DFT results

r2SCAN meta-GGA run on hexagonal CaO2Zr [No. 194] finished: ρ = 5.40 g/cm^3, energy of cohesion = 6.34 eV per atom
r2SCAN meta-GGA run on orthorhombic NiRuW [No. 31] finished: ρ = 14.34 g/cm^3, formation energy with respect to competing phases = 26 meV/atom, energy of cohesion = 6.33 eV per atom, density of states at the Fermi level = 0.46 per eV per atom
r2SCAN+rVV10 run on Re2RuZn2P3 [Pm] finished: ρ = 9.98 g/cm^3, formation energy with respect to competing phases = 216 meV/atom, energy of cohesion = 4.77 eV per atom, density of states at the Fermi level = 0.51 per eV per atom
r2SCAN+rVV10 run on tetragonal Nd2Pd3Sb4 [No. 99] finished: ρ = 8.69 g/cm^3, formation energy with respect to competing phases = 43 meV/atom, density of states at the Fermi level = 0.48 per eV per atom
r2SCAN meta-GGA run on monoclinic Be5MgP4 [No. 10] finished: ρ = 2.33 g/cm^3, energy of cohesion = 3.87 eV per atom
r2SCAN+rVV10 run on trigonal ordered In0.5Ga1.5Se3 [No. 144] finished: ρ = 5.14 g/cm^3, formation energy with respect to competing phases = 13 meV/atom, energy of cohesion = 3.48 eV per atom
HSE06 hybrid DFT run on triclinic CoCs3Fe3O8 [No. 1] finished: ρ = 4.26 g/cm^3
r2SCAN meta-GGA run on Mn3Co2Ge5 [Cmmm] finished: ρ = 7.31 g/cm^3, formation energy with respect to competing phases = 92 meV/atom, energy of cohesion = 3.94 eV per atom, density of states at the Fermi level = 0.36 per eV per atom
r2SCAN meta-GGA run on cubic silver orthovanadate (Ag3VO4) [No. 220], NSP calculation finished: ρ = 4.93 g/cm^3
r2SCAN+rVV10 run on PtAlCrSe4 [Imma] finished: ρ = 6.50 g/cm^3, formation energy with respect to competing phases = 169 meV/atom, energy of cohesion = 4.11 eV per atom
r2SCAN meta-GGA run on monoclinic Si3Sr3Y2 [No. 15] finished: ρ = 3.37 g/cm^3, formation energy with respect to competing phases = 60 meV/atom, energy of cohesion = 4.02 eV per atom, density of states at the Fermi level = 0.40 per eV per atom
r2SCAN meta-GGA run on monoclinic zinc zirconate (ZnZrO3) [No. 12] finished: ρ = 5.42 g/cm^3, formation energy with respect to competing phases = 81 meV/atom, energy of cohesion = 5.96 eV per atom
r2SCAN+U run on hexagonal Cu3Ga2MnO9Rh2 [No. 187] finished: ρ = 6.38 g/cm^3, formation energy with respect to competing phases = 65 meV/atom
r2SCAN meta-GGA run on orthorhombic N2OSr4 [No. 36] finished: ρ = 4.68 g/cm^3, formation energy with respect to competing phases = 74 meV/atom, energy of cohesion = 4.06 eV per atom
r2SCAN meta-GGA run on orthorhombic BiCu2Fe4LiO12 [No. 71] finished: ρ = 6.50 g/cm^3, energy of cohesion = 4.54 eV per atom, density of states at the Fermi level = 0.167 per eV per atom
r2SCAN meta-GGA run on orthorhombic perovskite O3RhSr finished: ρ = 6.53 g/cm^3, formation energy with respect to competing phases = 20 meV/atom, energy of cohesion = 4.97 eV per atom, density of states at the Fermi level = 0.41 per eV per atom
r2SCAN+U run on orthorhombic CaF6Mn2 [No. 60] finished: ρ = 3.74 g/cm^3, formation energy with respect to competing phases = 11 meV/atom
r2SCAN+rVV10 run on triclinic MgS6Sc2Ta [No. 2] finished: ρ = 4.01 g/cm^3, formation energy with respect to competing phases = 47 meV/atom, energy of cohesion = 5.47 eV per atom, density of states at the Fermi level = 0.14 per eV per atom
r2SCAN meta-GGA run on rhombohedral Cu2FeHf [No. 160] finished: ρ = 10.78 g/cm^3, formation energy with respect to competing phases = 99 meV/atom, energy of cohesion = 4.80 eV per atom, density of states at the Fermi level = 0.63 per eV per atom
r2SCAN meta-GGA run on monoclinic HfMg3O5 [No. 12], NSP calculation finished: ρ = 5.48 g/cm^3, energy of cohesion = 5.97 eV per atom
r2SCAN meta-GGA run on monoclinic Gd2MoO5 [No. 10] finished: ρ = 7.44 g/cm^3, formation energy with respect to competing phases = 26 meV/atom, energy of cohesion = 6.65 eV per atom
r2SCAN+U run on CuFeRu2O6 [C2/m] finished: ρ = 6.33 g/cm^3, formation energy with respect to competing phases = 31 meV/atom, density of states at the Fermi level = 0.23 per eV per atom
r2SCAN+rVV10 run on tetragonal Cu3Ga2Sb3 [No. 123] finished: ρ = 7.57 g/cm^3, formation energy with respect to competing phases = 253 meV/atom, energy of cohesion = 3.21 eV per atom, density of states at the Fermi level = 0.33 per eV per atom
r2SCAN meta-GGA run on orthorhombic GaGe3N5 [No. 33] finished: ρ = 5.35 g/cm^3, formation energy with respect to competing phases = 52 meV/atom, energy of cohesion = 4.49 eV per atom